[r2SCAN+rVV10] clean copper (111) surface, reaction Ru(chd)(CO)3 → Ru(chd)(CO)2* + CO* (Ru(chd)(CO)3 = tricarbonyl(1,3-cyclohexadiene)ruthenium) at a full inhibitor layer of butanethiol (bound by BuSH → C4H9S* + ½ H2; 6.1 per nm²), less one molecule per cell,, A = 1.48 nm² per cell: Ru–C distance between the reacting atoms in the transition state = 2.64 Å, Ru–Cu distance between the reacting atoms in the transition state = 2.81 Å, C–Cu distance between the reacting atoms in the transition state = 1.87 Å